DFT results

Task: estimate the LDA result for Ti5Pt (space group Cmmm) (+3% uniaxial strain along [010]).
Answer: density of electronic states g(E) within roughly 0.2 eV on either side of the Fermi level 1.248 states/eV per atom

Task: estimate the PBE0+SOC result for Cs2UO4 (space group I4/mmm, tetragonal).
Answer: calculated E_gap 3.8 eV